Simulation summary

- fluorinated monoclinic HfO2(-111) surface (18.3 F/nm²), surface Hf atom (bonded to 3 O, 4 F and H; 2.2 Å below the adsorbate-free surface's top heavy atom) beside intact adsorbed trisilylamine, coverage 0.76 per nm²: HSE06 ΔSCF on r²SCAN+rVV10 geometries (remark: its lab check passed, but had no case like this; the surface is metastable, as it has a lower form; a bond of the surface opens; less sure, as electrons probably drifted into a level that the hole pulls down; less sure for a transition metal in a compound) core-level Hf 4f7/2 binding-energy shift (relative to the substrate's own line) 0.83 eV
- gaseous ScCl3, name: scandium trichloride: binary-encounter-Bethe (BEB) theory on G0W0 levels//ωB97X-D3(BJ) (remark: not checked against measurements) electron-impact ionization rate coefficient (Maxwellian electrons, kT = 2 eV) 2.4e-16 m³/s, electron-impact ionization rate coefficient (Maxwellian electrons, kT = 3 eV) 2.4e-15 m³/s, electron-impact ionization rate coefficient (Maxwellian electrons, kT = 5 eV) 1.8e-14 m³/s, electron-impact ionization rate coefficient (Maxwellian electrons, kT = 10 eV) 9.7e-14 m³/s
- β-Si3N4(0001) termination carrying 6.0 OH + 6.0 NH per nm², C atom (bonded to 3 H and Al; one of 2 alike) of intact adsorbed AlMe2Cl, coverage 0.67 per nm²: r²SCAN ΔSCF on r²SCAN+rVV10 geometries (remark: its lab check passed, but had no case like this; the surface is metastable, as it has a lower form; a bond of the surface opens) core-level C 1s binding energy (from the vacuum level of the adsorbate-free surface, calibrated to one measured line) 287.93 eV
- transition state of the gas-phase protolysis Ti(N(CH3)2)4 + (CH3)2NNH2 → Ti(CH3N(CH3)NH)(N(CH3)2)3 + HN(CH3)2, singlet path: ωB97X-D3(BJ) Ti-N distance (breaking bond) 2.19 Å, Ti-N Mayer bond order (breaking bond) 0.51, H-N distance (breaking bond) 1.22 Å, H-N Mayer bond order (breaking bond) 0.54, Ti-N distance (forming bond) 2.23 Å, Ti-N Mayer bond order (forming bond) 0.64